| Crystal | Case | Method | Remark | Change in enthalpy on reaction, ΔH, at 298 K [eV] |
|---|---|---|---|---|
| the reaction WOF4(g) + 2/3 CH3CH2OH(g) → W(s) + 1/3 CO2(g) + CO(g) + 4 HF(g) | - | ωB97M-V with measured sublimation enthalpies | this method missed its lab check | 2.95 |
| reaction Mo(N(CH3)2)4(g) + 12 HCOOH(g) → Mo(s) + 7 CO2(g) + 10 CO(g) + 12 H2(g) + 3 CH4(g) + 4 NH3(g) | - | ωB97M(2) with measured sublimation enthalpies | the same calculation in ωB97M-V missed its lab check | 1.86 |
| the reaction Ni(Me-amd)2(g) + Al(CH3)3(g) → NiAl(s) + CH3NC(CH3)NCH2(g) + CH3CHNCH3(g) + 3/2 C2H4(g) + HCN(g) + 5/2 H2(g) | Me-amd: N,N'-dimethylacetamidinate | ωB97M(2) with measured sublimation enthalpies and rev-vdW-DF2's formation energy of the solid | the same calculation in ωB97M-V missed its lab check | 2.73 |
| reaction Rh(EtCp)(chd)(g) + 9/2 CH3OH(g) → Rh(s) + 13/2 C2H4(g) + 9/2 HCHO(g) | chd: 1,3-cyclohexadiene | ωB97M-V with measured sublimation enthalpies | this method missed its lab check | 5.67 |